Simulation summary

crystal	theory	remark	ideal work of separation (W_sep) [J/m2]
LaMg(110) deposited on silicon(110)	r²SCAN+rVV10	this method failed a lab check: work of separation	2.99
titanium hydride (101) deposited on magnesium telluride (112̄0)	r²SCAN+rVV10	this method failed a lab check: work of separation	0.54